[rev-vdW-DF2] pseudomorphic Cu on bare cubic TaN(100) (remark: the same calculation in r2SCAN+rVV10 missed its lab check on wetting; includes a change of the substrate itself; a soft, vacancy-free slab, unlike the real crystal): energy cost per atom of growing monolayer 3 from strain-free bulk metal = 0.24 eV